Q: What does r2SCAN+rVV10 give for a free-standing (-111) slab of monoclinic (P21/c) ZrO2 with 6 cation layers (with 2 H2O taken up on each face, doped with 1 Al for Zr and 1 interstitial H per 44 Å² cell, dopants in the middle layers) (remark: not checked against measurements; sensitive to the arrangement of H; the k-mesh can miss a band edge)?
A: The E_vac − E_VBM at the surface with the higher E_vac is 6.61 eV, the ionization energy (IE) on the side with the lower vacuum energy is 6.37 eV, the electron affinity χ on the side with the higher vacuum level is 2.48 eV, the electron affinity relative to the lower of the film's two vacuum levels is 2.23 eV and the calculated energy band gap (counting any surface states) is 4.1 eV.

Task: estimate the PBEsol on HSE06 geometries result for a defect pair of germanium incorporated on the silicon sublattice and vanadium incorporated on the silicon sublattice in 4H-silicon carbide (4H polytype, charge 0, spin 1/2, on the hexagonal site of Si and the quasi-cubic site of Si, about Cs symmetry, nucleus: Si with 4 C at 1.86 to 1.89 Å, 3.13 Å from the atom with the most spin, mean of 2 alike) (remark: the isotropic part lacks core polarization).
Answer: isotropic part of the ²⁹Si hyperfine tensor -33.3 MHz and axial spin-dipolar term b of the ²⁹Si A-tensor (A∥ = a_iso + 2b) -1.89 MHz

Q: What does DD-RSH-CAM give for the Ag_i defect in stibnite antimony sulfide (remark: a lower state may be missing; a further charge may be stable; this method missed its lab check)?
A: The highest thermodynamically stable charge state is 3 e and the minimum stable charge state is -1 e.

Task: estimate the harmonic transition-state theory on rev-vdW-DF2 result for the Co(CO)3(NO)* → Co(CO)2(NO)* + CO* step on a mixed Co/Si-terminated CoSi(100) slab carrying 6.8 co-adsorbed Cl per nm² (1.17 nm² cell) (remark: this method missed its lab check on clean surfaces' barriers; the surface itself rearranges; a bond is so stretched that an adsorbate may be little more than its pieces; the layer rearranges into a higher form than its reference, and a lower one may exist; may be too fast, as any rise to the separated fragments isn't counted).
Answer: log10 k_fwd (s⁻¹) at 200 °C 1.7, log10 k_fwd (s⁻¹) at 300 °C 4.0 and log10 k_fwd (s⁻¹) at 400 °C 5.5

Q: What does r2SCAN give for a Si vacancy with added H near the interface of SiO2 on Si(001) (model 3) (3.4 Å into the Si from interface 1) (remark: one site in one model; a nearby site is lower; a lower state of another sort isn't counted; includes a wider rearrangement of the stack; its rebonding leaves an atom further out short of a bond; not checked against measurements)?
A: The binding energy (positive = bound) relative to interstitial H located 8.3 Å into the Si, with the Fermi level at the Si valence band maximum is 1.74 eV.

Task: estimate the r2SCAN result for the C_Ge–N_Ge pair in germanium (Ge) (at the measured lattice, charge 0, C3v symmetry, local vibrational mode: the 3rd highest of 3) (remark: the cell may be too small).
Answer: harmonic vibrational frequency shift on substituting ¹³C for the defect's ¹²C -9.8 cm^-1 and harmonic wavenumber shift Δν for ¹⁵N-for-¹⁴N substitution at the defect's nitrogen atom -0.2 cm^-1

Q: What does RPBE give for an O vacancy near the interface of amorphous HfO2 on amorphous SiO2 (model 2) (0.3 Å into the amorphous HfO2 from interface 1, total charge 0, reaction: the O vacancy + H2 → 2 H on its cations) (remark: one path at one site in one model; the H2 is bound to the site; may include a change elsewhere in the stack; the start was held apart, and is no minimum; a doubtful saddle; no saddle lies above both ends; not checked against measurements)?
A: The Ea (forward) is 0.00 eV.

Q: What does r2SCAN give for the bound F–vacancy pair, with the vacancy on the Si site, in orthorhombic iridium monosilicide (IrSi) in #62 (remark: not checked against measurements)?
A: The log10 of the vacancy concentration per host atom required to trap 50% of the F at 100 °C is -30.6, the log10 of the vacancy concentration per host atom required to trap 50% of the F at 400 °C is -17.3 and the log10 of the vacancy concentration per host atom required to trap 50% of the F at 800 °C is -11.1.

Task: estimate the RPBE//rev-vdW-DF2 result for the reaction AlI3* → AlI2* + I* on Al/Sc-terminated Al3Sc(111) precovered with 3.0 (Cp) per nm² (2.03 nm² cell) (remark: may include a further rebuilding of the surface; any barrier to entering the layer is left out).
Answer: ETS relative to the gas-phase reactant 0.33 eV

Task: estimate the r2SCAN result for an O atom (bonded to 4 In; 2.84 Å from the defect) at an O vacancy holding one H (charge -1; as H on metal; the missing O was bonded to 3 In; nearest metals In at 1.7 Å, In at 1.9 Å, In at 2.2 Å, In at 3.3 Å and In at 3.7 Å) in a-In-Zn-O (cation ratio In:Zn = 2:1) (remark: such values missed their lab check; a learned potential made the glass; it may ionize in a larger cell; metals trap two of the electrons, and in HSE06 such forms are almost never as stable as charge +1).
Answer: ¹⁷O quadrupolar coupling constant C_Q -1.75 MHz and asymmetry parameter η of the electric field gradient tensor 0.44

Task: estimate the RPBE//rev-vdW-DF2 result for CCHCHC(O)CCHCHC* → CCHCHCCCHCHC* + O* on Pt(111).
Answer: energy barrier for the surface reaction from the adsorbed initial state 1.32 eV

Task: estimate the TASK on r2SCAN geometries result for the F-43m ZnSe host with aluminum incorporated at 3.12% of the zinc lattice positions (6.9×10²⁰ cm⁻³) (periodic array of neutral dopants, at the undoped r2SCAN lattice, no spin-orbit coupling) (remark: the same calculation in HSE06 missed its lab check; the sampled k-points may miss some valleys).
Answer: increase in the optical gap ΔEg,opt (undoped host, equal electron density in jellium) 1.122 eV, optical effective mass of the undoped host with the same number of electrons added in a jellium background 0.409 m_e and bare free-carrier plasmon energy of the impurity-free host with the same number of added electrons in jellium 1.52 eV

Q: What does rev-vdW-DF2 give for bond scission in SiCl3F* yielding SiCl2F* + Cl* on Si-terminated HfSi(210) (axes chosen so that b < c < a) (remark: not checked against measurements)?
A: The surface reaction energy ΔE, each adsorbate in its own cell is -2.15 eV.

Task: estimate the HSE06 ΔSCF on r2SCAN geometries result for a Ga atom (with a share of the trapped electrons; neighbours O at 1.88, 1.98 and 2.03 Å; nearest metal Ga at 2.43 Å; 1.42 Å from the defect) at an O vacancy (charge 0; the missing O was bonded to 2 Ga and 1 Zn; nearest metals Ga at 1.4 Å, Ga at 1.7 Å, Zn at 2.3 Å, Ga at 3.1 Å and Ga at 3.1 Å) in a-Ga-Zn-O (cation ratio Ga:Zn = 2:1) (remark: not checked against measurements; a learned potential made the glass).
Answer: Ga 2p core-level binding energy shift relative to the Ga average in the defect-free film -0.01 eV

Q: What does r2SCAN give for an O atom (bonded to 2 In and 1 Ga; 3.49 Å from the defect) at an O vacancy (charge +2; the missing O was bonded to 1 In and 2 Ga; nearest metals In at 1.8 Å, Ga at 2.2 Å, Ga at 2.5 Å, In at 3.2 Å and Ga at 3.5 Å) in a-InGaZnO (In:Ga:Zn = 1:4:1) (remark: such values missed their lab check; a learned potential made the glass; includes a lasting rearrangement of the glass)?
A: The ¹⁷O quadrupolar coupling constant C_Q is 5.28 MHz and the asymmetry parameter η of the electric field gradient tensor is 0.34.

Q: What does LAK on r2SCAN geometries give for Ge (Fd-3m) doped with 0.781 at.% substitutional Ti (3.4×10²⁰ cm⁻³) (periodic array of neutral dopants, at the undoped r2SCAN lattice, no spin-orbit coupling, conduction band edge taken at L) (remark: not checked against measurements)?
A: The impurity potential seen by electrons 0.02 eV from EC at a crystal momentum transfer of 0.96 Å⁻¹ (rms matrix element × V_cell) is 83 eV Å³.